O2* dissociation to 2 O* on acac/Ru(0001) at 1.9 acac/nm², 1.59 nm² cell, acac: acetylacetonate | harmonic transition-state theory on rev-vdW-DF2 (remark: this method missed its lab check on clean surfaces' barriers; no saddle, as the path falls straight to the products) | common logarithm of the rate constant of the back reaction in s⁻¹ per site, at 300 °C and unit coverages -16.0